gas-phase reaction TePhCl → TeCl + Ph by PBE0-D3(BJ) (remark: not checked against measurements; spin-orbit coupling is treated only roughly) => bond dissociation enthalpy (BDE) at 298 K 259.1 kJ/mol, reaction entropy at a temperature of 298 K and a pressure of 1 bar 158 J/(mol K)
model 2 of the SiO2/Si(001) interface, Si atom (bonded to 2 O at 1.61 to 1.63 Å and 2 Si at 2.32 to 2.35 Å; 2.3 Å from the defect's centre; 1.3 Å into the Si from the interface) at a regular Si-Si bond with added H (charge 0; spin moment 1 μB; 1.8 Å into the Si from the interface) in a stack by HSE06 ΔSCF (remark: atoms' shifts narrowly missed their lab check; one small model of the interface; the mean of any spin-split line; atoms move off their sites; the passivant doesn't stay bonded at the defect; the named bond stays whole, and another breaks; the frozen core made Si's shifts 12% too large in test molecules) => Si 2p core-level shift relative to the mean binding energy inside defect-free Si 1.56 eV
HfO2-on-SiO2 dielectric stack on the (110) surface of silicon, Si atom (bonded to 4 O at 1.60 to 1.63 Å; 1.4 Å into the amorphous SiO2 from the Si/SiO2 interface at the channel's upper face) in a stack by r2SCAN ΔSCF on HSE06 geometries (remark: atoms' shifts narrowly missed their lab check; one small model of the interface; the frozen core made Si's shifts 12% too large in test molecules; includes this model's interface dipole) => silicon 2p binding energy minus its average over the interior of the Si layer 3.10 eV
organosilicate glass (SiCOH) with two methyl groups to three Si (modelled as Si27C18O45H54), reaction Si-O + HF → Si-F + H-O of one molecule with one Si-O bond, lowest found in a search over such bonds by r2SCAN+rVV10 (remark: this method missed its lab check on reaction energies; the glass is a bond-switching model) => reaction energy relative to the gas-phase molecule and the pristine glass (negative = exothermic) -0.81 eV